Computed values

Q: What does HISS give for neutral antisite Ta on the Y sublattice (site 2 of 2) in Pt12TaY3 (P4/mmm) (32-atom cell)?
A: The near-Fermi-level density of states (DOS, window half-width ≈ 0.4 eV) is 0.206 states/eV per atom.

Task: estimate the PBEsol result for a neutral Sc vacancy (site 4 of 4) in AlSc7N8 (Pmmm) (32-atom cell, from the pure elements).
Answer: formation enthalpy 9.40 eV

Task: estimate the HSE06+D3(BJ) result for GaInGe2Te6 (P312).
Answer: alloy formation enthalpy from the P-31m parent compounds InGeTe3 and GaGeTe3 1.909 meV atom⁻¹

Task: estimate the r²SCAN result for a neutral O vacancy in Pt2SrO6 (P-31m) (27-atom cell).
Answer: near-Fermi-level density of states (DOS, window half-width ≈ 0.4 eV) 0.681 states/eV per atom

Task: estimate the HSE03 result for a neutral Sc vacancy (site 2 of 3) in Sc5SiTe5 (P-1) (33-atom cell).
Answer: near-Fermi-level density of states (DOS, window half-width ≈ 0.4 eV) 0.114 states/eV per atom

Q: What does HSEsol give for neutral antisite Cr on the P sublattice (9-fold site) in Cr6UP4 (P-6m2) (33-atom cell)?
A: The near-Fermi-level density of states (DOS, window half-width ≈ 0.4 eV) is 0.656 states/eV per atom.

Task: estimate the PBEsol result for the NiRuHfSi2(1 0 0) surface (I-4m2) (5.7 Å film).
Answer: computed band gap 0.00 eV

Task: estimate the PET-OMAD-S (machine-learned potential) result for a neutral Cu vacancy (4-fold site) in Cu3Ti3S8 (R-3m) (28-atom cell, from the pure elements).
Answer: formation enthalpy 1.01 eV

Task: estimate the LDA result for gamma-pentaniobium trisilicide.
Answer: near-Fermi-level density of states (DOS, window half-width ≈ 0.4 eV) 0.721 states/eV per atom

Q: What does HSEsol give for a free-standing 2D crystal of TiHf3S2Se6 (C2) (2 layers)?
A: The computed minimum direct band gap is 0.843 eV.

Task: estimate the rev-vdW-DF2 result for the HfGeTe(1 0 0) surface (P4/nmm) (3.8 Å film).
Answer: near-Fermi-level density of states (DOS, window half-width ≈ 0.2 eV) 0.749 states/eV per atom

Q: What does SevenNet-l3i5 (machine-learned potential) give for Sc4Ru3Si (P4/mmm)?
A: The modulus of rigidity (Hill average) is 31.84 GPa, the Young's modulus (Voigt–Reuss–Hill average) is 88.32 GPa, the C11 is 185.8 GPa, the C12 is 105.2 GPa, the C13 is 104.7 GPa and the C33 is 171.5 GPa.

Q: What does PBEsol give for AuScY2 (Imm2)?
A: The heat of formation is -0.42 eV atom⁻¹.

Q: What does rMS-RPBEl give for TiZr2HfS6O2 (C2)?
A: The hole conductivity effective mass (directional harmonic mean) is 0.904 m0.

Task: estimate the PBEsol result for neutral antisite Mg on the Pd sublattice in PdLaMgSi2 (I-4m2) (25-atom cell, from the pure elements).
Answer: formation enthalpy 1.77 eV

Task: estimate the PBEsol result for the ZnAgPS4(1 0 0) surface (I-4) (14.2 Å film).
Answer: E_vac − E_CBM 3.73 eV

Q: What does PBEsol give for Sn6Cu3AuCo2 (P312)?
A: The near-Fermi-level density of states (DOS, window half-width ≈ 0.4 eV) is 0.519 states/eV per atom.

Q: What does r²SCAN give for the (0001) surface of Pt2AgTe3 (P-3m1) (10.3 Å film)?
A: The mean nearest-neighbour (NN) spacing is 2.660 Å, the slab thickness between the outermost nuclei is 8.223 Å and the min. internuclear distance is 2.622 Å.

Q: What does LDA give for SiSbTe3 (R-3)?
A: The hole conductivity effective mass (directional harmonic mean) is 0.589 m0.

Q: What does HSE06 give for neutral antisite Al on the Cu sublattice in Al2CuTi3 (P2/m) (24-atom cell)?
A: The near-Fermi-level density of states (DOS, window half-width ≈ 0.4 eV) is 0.649 states/eV per atom.

Q: What does HISS give for the Zn2Hg2CdSe5(11-20) surface (R3m) (6.3 Å film) (remark: doubtful: it includes the strain energy of another functional's geometry)?
A: The specific surface energy is 0.30 J m⁻².

Task: estimate the vdW-DF2 result for an Au-for-Y substitution in Y2C3N6 (P-1) (1 in 6) (remark: doubtful: it includes the strain energy of another functional's geometry).
Answer: substitution energy E_sub 10.09 eV

Task: estimate the LDA result for a neutral S vacancy (4-fold site) in ZnCd3S2Se2 (Amm2) (32-atom cell, from the pure elements) (remark: doubtful: it includes the strain energy of another functional's geometry).
Answer: formation enthalpy 1.81 eV

Task: estimate the TASK result for As substituting for Si (6-fold site) in Pt2Si3 (P63/mmc) (1 in 24).
Answer: near-Fermi-level density of states (DOS, window half-width ≈ 0.4 eV) 0.233 states/eV per atom